First-principles data

* interfacial Si dangling bond with two Si and one Ge neighbours at HfO2/SiO2 on Si0.75Ge0.25(001) coherently strained to Si, 0.4 Å into the Si0.75Ge0.25 from interface 1, the upper (001) face of Si0.75Ge0.25 against SiO2, total charge 0, reaction: Si-H + H2O → Si-OH + H2: HISS (remark: one path at one site in one model; the molecule starts bonded to another atom; the products have a lower arrangement; not checked against measurements) reaction energy (final less initial state) 1.60 eV